| Formula | Space group | System | Theory | Remark | Result |
|---|---|---|---|---|---|
| double perovskite Ca₂FeOsO₆(010) surface | P2₁/c | thickness t = 8.3 Å | r²SCAN+rVV10 | doubtful: it includes the strain energy of another functional's geometry | surface formation energy 1.68 J m-2 |
| orthorhombic TiMo₅PtAl | Pmm2 | neutral Mo antisite on the Pt site, calculated in a cell of 32 atoms | GGA-PBEsol | - | DOS within ~0.4 eV of EF 0.897 states/eV per atom |